DFT results

r2SCAN+rVV10 gives rubidium trisulfide in Cmc21 a pressure coefficient of the mean refractive index of 50.15 10⁻³ per GPa, a maximum stress-optic coefficient of 28.7 per TPa, a largest longitudinal-mode acousto-optic figure of merit of 71.49 10⁻¹⁵ s³/kg and a highest value of the Brillouin figure n⁷p²/(ρv) of 1284 10⁻⁹ m² s/kg.